DFT results

loss of one H atom from adsorbed CH3CH2CHC to the Ru(0001) surface, leaving CH3CHCHC* and H* by rev-vdW-DF2 (remark: this method missed its lab check) -> forward barrier Ea,fwd, referenced to the adsorbed reactant 0.70 eV
the gas-phase reaction P(SMe)3 → P(SMe)2 + SMe by ωB97M-V//PBE0-D3(BJ) (remark: not checked against measurements) -> DH_298 (bond dissociation enthalpy) 257.0 kJ/mol, reaction Gibbs energy, ΔrG, at T = 298 K and p = 1 bar 204 kJ/mol, reaction Gibbs energy, ΔrG, at T = 500 K and p = 1 bar 168 kJ/mol, reaction Gibbs energy, ΔrG, at T = 700 K and p = 1 bar 132 kJ/mol
gas-phase dissociation MoCp2(OMe) → MoCp2 + OCH3 by B2GP-PLYP-D3(BJ)//ωB97X-D3(BJ) (remark: not checked against measurements) -> dissociation energy at 0 K 2.83 eV
amorphous InGaZnO4, O atom (bonded to 2 In, 1 Ga and 1 Zn; 3.58 Å from the defect) at an O vacancy (charge 0; the missing O was bonded to 1 In, 1 Ga and 1 Zn; nearest metals In at 1.8 Å, Zn at 1.9 Å, Ga at 2.3 Å, In at 2.9 Å and In at 3.5 Å) by DFT-r2SCAN (remark: such values missed their lab check; a learned potential made the glass) -> ¹⁷O NMR quadrupolar coupling parameter C_Q -2.27 MHz, EFG asymmetry parameter η 0.29
wurtzite AlN doped with 25% Nd on the cation sites, stress-free, one quasi-random Al36Nd12N48 cell, lowest unconstrained path found for polarization reversal in 48 formula units by HSE06 on r2SCAN+rVV10 geometries (remark: 4f levels left out) -> calculated bandgap (at the transition state) 3.42 eV
the gas-phase dissociation TaCl4Br → TaCl3Br + Cl by ωB97M-V//ωB97X-D3(BJ) (remark: not checked against measurements) -> dissociation energy at 0 K 3.49 eV
monoclinic HfZrO4 in Pc, interstitial hydrogen, net spin 0 μB at charge +1 and 1 μB at charge 0 by HISS (remark: one charge is never the lowest (negative U); this method missed its lab check) -> donor level (0/+) above Ev 6.00 eV, donor level (0/+) below Ec 0.50 eV
gas-phase dissociative electron attachment e⁻ + IrMeCl2 → IrCl2 + CH3⁻ by CCSD(T)//ωB97X-D3(BJ) (remark: not checked against measurements) -> reaction threshold energy from thermochemistry at 0 K 2.30 eV
quartz (SiO2) in P3221, substitutional boron impurity at the silicon site, charge +1, spin 1, about C2 symmetry, nucleus: O with 1 B at 1.47 Å and 1 Si at 1.69 Å, with the most spin, mean of 2 alike by DFT-HSE06 (remark: a lower, rearranged state exists; HSE06, which gave the structure, may spread the hole too far) -> ¹⁷O isotropic hyperfine coupling constant -21.2 MHz, anisotropic part b of the ¹⁷O hyperfine interaction (A∥ = a_iso + 2b) -46.1 MHz, quadrupolar coupling constant χ of oxygen-17 9.61 MHz, EFG asymmetry parameter η 0.71, atomic spin population (Voronoi partitioning) 0.573 electrons, spin-up minus spin-down s occupation in the atom's PAW sphere 0.010 electrons
solid Ti2(C6H18N4Si)2(NMe2)4 (C6H18N4Si has SMILES CN(C)[Si]([N-2])(N(C)C)N(C)C), molecular crystal, space group P-1, 1 formula unit per primitive cell by r2SCAN-D4//rev-vdW-DF2 (remark: the same calculation in rev-vdW-DF2 missed its lab check on differences between like compounds; melting and decomposition are ignored; this method overstates metal-organics' vapor pressures, on average over tenfold) -> decadic logarithm of the saturation pressure p_sat in Pa at 25 °C -5.5, decadic logarithm of the saturation pressure p_sat in Pa at 150 °C 2.0, decadic logarithm of the saturation pressure p_sat in Pa at 200 °C 3.9, decadic logarithm of the saturation pressure p_sat in Pa at 250 °C 5.4, sublimation point at 1 Torr 426 K
amorphous indium gallium zinc oxide with an atomic ratio of In:Ga:Zn = 1:3:2, Ga atom (bonded to 4 O; 3.10 Å from the defect) at an O vacancy holding one H (charge -1; as H on metal; the missing O was bonded to 3 Ga; nearest metals Ga at 1.6 Å, Ga at 1.8 Å, Ga at 2.1 Å, Ga at 3.4 Å and Ga at 3.6 Å) by DFT-r2SCAN (remark: such values missed their lab check; a learned potential made the glass; metals trap two of the electrons, and in HSE06 such forms are almost never as stable as charge +1) -> C_Q (e²qQ/h) of ⁷¹Ga 10.7 MHz, EFG asymmetry parameter η 0.85
amorphous In-Ga-Zn oxide (In:Ga:Zn = 1:2:1), O atom (bonded to 1 In and 2 Ga at 1.83 to 2.08 Å), defect-free, quenched sample 4 by r2SCAN with semicore states (remark: such values missed their lab check; a learned potential made the glass) -> ¹⁷O NMR quadrupolar coupling parameter C_Q 5.89 MHz
Al/P co-substituted anatase TiO2 with 1 Al and 1 P on the Ti sublattice per 16 f.u., lowest arrangement found, stress-free, space group P1, the ideal anatase cell's axes a ≤ b, single domain at 0 K and fixed strain by DFT (LDA) (remark: the same calculation in r2SCAN+rVV10 missed its lab check; the cell is polar, so this may be a frozen ferroelectric's response; one mode may be slightly unstable) -> isotropic average of the static dielectric tensor 35.7, lower bound on the static permittivity along a 44, εb(0) 40.5, static relative permittivity along the c axis 22.0
reaction W(NH2)(g) + e⁻ → W⁺(g) + NH2(g) + 2e⁻ by ωB97M-V//ωB97X-D3(BJ) (remark: not checked against measurements; a ground state's spin is unsure) -> reaction threshold energy from thermochemistry at 0 K 11.54 eV
bare MgO (100) substrate, F atom (bonded to Mg of the surface) of reacted CF2 (split into CO (with O from the slab, on Mg) and 2 × F (on Mg)), coverage 0.71 per nm² by HSE06 ΔSCF on r2SCAN+rVV10 geometries (remark: its lab check passed, but had no case like this; other products may be lower) -> F 1s BE (vs. E_vac of the adsorbate-free surface, one-point calibration to experiment) 686.72 eV
the reaction BF3* → BF2* + F* on Rh(211) by r2SCAN+rVV10//rev-vdW-DF2 (remark: the same calculation in rev-vdW-DF2 missed its lab check; the slab's lower magnetic state isn't used) -> forward barrier Ea,fwd, referenced to the adsorbed reactant 0.56 eV, transition-state level on the energy profile, with the gas-phase reactant as zero 0.16 eV